crystal, case, theory, remark, result
reaction TiI4* + Si* → TiI3* + SiI* on Si/Ti-terminated C54-TiSi2(131) (axes a < b < c), -, rev-vdW-DF2, this method puts whole depositions too far uphill, energy of reaction with all species adsorbed separately -0.07 eV
Co(tmeda)Cl2* + Al* → Co(tmeda)Cl* + AlCl* on the Co(0001) surface, tmeda: tetramethylethylenediamine, rev-vdW-DF2, this method puts whole depositions too far uphill; a bond is so stretched that an adsorbate may be little more than its pieces; a pose with a barely broken bond is lower, energy of reaction with all species adsorbed separately -0.50 eV
F-covered Ta(110) (0.8 F atoms per nm² on the terrace), "etch step *TaF3 + *F → TaF4(g) (the Ta is an adatom, and takes F from the terrace), 1.23 nm² cell", r²SCAN+rVV10, not checked against measurements; its electronic state is in doubt; the open-shell product is less sure, reaction energy to the separated products 3.65 eV
reaction NiCp(NO)* → Ni(Cp)* + NO* on Si-terminated NiSi2(111) precovered with 15.6 Si per nm², 1.15 nm² cell, RPBE//rev-vdW-DF2, this method puts whole depositions too far uphill; the surface itself rearranges, energy of reaction with all species adsorbed separately 0.07 eV
amorphous GeSe, "reaction Ge-Ge + HCl → Ge-Cl + H-Ge of one molecule with one Ge-Ge bond, at one 2.58 Å bond picked for a low transition state, with the attacked Ge bonded to 3 Se and 1 Ge, and the leaving Ge to 1 Se and 2 Ge at angles of 93° and 97° to the bond", rev-vdW-DF2 on r²SCAN+rVV10 geometries, the same calculation in r2SCAN+rVV10 missed its lab check on reaction energies; a learned potential made the glass; the attacked bond doesn't fully break, energy of the product minus that of the free molecule plus the empty glass 0.44 eV
conversion of surface-bound N2O to surface-bound N2 and one O adatom on Ru(0001) with acac preadsorbed at an areal density of 2.5 nm⁻², "1.59 nm² cell, acac: acetylacetonate", optB88-vdW//rev-vdW-DF2, not checked against measurements, energy of reaction with all species adsorbed separately -2.74 eV
surface reaction COOH_ads → CO_ads + OH_ads over Rh(100), -, optB88-vdW//rev-vdW-DF2, not checked against measurements, energy of reaction with all species adsorbed separately -0.68 eV
surface reaction CH3CHCH3* → CH3CCH3* + H* over θ-CuAl2(101) (Al/Cu termination), -, optB88-vdW//rev-vdW-DF2, not checked against measurements, energy of reaction with all species adsorbed separately 0.66 eV
amorphous GeSe2, "reaction Se-Se + H2S → Se-SH + H-Se of one molecule with one Se-Se bond, mean over 3 typical bonds", r²SCAN+rVV10, this method missed its lab check on reaction energies; a learned potential made the glass; many such bonds gave no path, energy of the product minus that of the free molecule plus the empty glass 0.21 eV
dissociation of adsorbed CpH into adsorbed Cp and H on Pt(111), -, RPBE//rev-vdW-DF2, not checked against measurements, energy of reaction with all species adsorbed separately -0.01 eV
reaction Cu(P(CH3)3)(acac)* → Cu(CH3C(O)CHC(CH2)O)(P(CH3)3)* + H* on Al/Cu-terminated η2-CuAl(001) (axes b < c < a), acac: acetylacetonate, RPBE//rev-vdW-DF2, this method puts whole depositions too far uphill; a bond is so stretched that an adsorbate may be little more than its pieces, energy of reaction with all species adsorbed separately -0.48 eV
the reaction HCO* → CH* + O* on Hf/N-terminated HfN(100), -, optB88-vdW//rev-vdW-DF2, not checked against measurements, energy of reaction with all species adsorbed separately -0.02 eV
CO2–H bond-breaking step COOH* → CO2* + H* on Al-terminated D023-ZrAl3(110), -, optB88-vdW//rev-vdW-DF2, not checked against measurements, energy of reaction with all species adsorbed separately -0.15 eV
SnO2 glass, "reaction Sn-O + CH3OH → Sn-OCH3 + H-O of one molecule with one Sn-O bond, at one 2.09 Å bond picked for a low product, with the attacked Sn bonded to 6 O, and the leaving O to 3 Sn at angles of 106° and 124° to the bond", PBE0-D3(BJ) on r²SCAN+rVV10 geometries, the same calculation in r2SCAN+rVV10 missed its lab check on reaction energies; a learned potential made the glass; other bonds change too; the search is unsure in glasses with a metal, energy of the product minus that of the free molecule plus the empty glass 0.20 eV
reaction Co(acac)3* → Co(acac)2* + acac* on Si-terminated CoSi2(111) precovered with 4.0 Si per nm², "1.49 nm² cell, acac: acetylacetonate", RPBE//rev-vdW-DF2, this method puts whole depositions too far uphill; the surface itself rearranges, energy of reaction with all species adsorbed separately -0.72 eV
LaAlO3 glass, "reaction Al-O + H2S → Al-SH + H-O of one molecule with one Al-O bond, lowest found in a search over such bonds", rev-vdW-DF2 on r²SCAN+rVV10 geometries, the same calculation in r2SCAN+rVV10 missed its lab check on reaction energies; a learned potential made the glass; the search is unsure in glasses with a metal; the attacked bond doesn't fully break; includes a lasting rearrangement of the glass, energy of the product minus that of the free molecule plus the empty glass 0.21 eV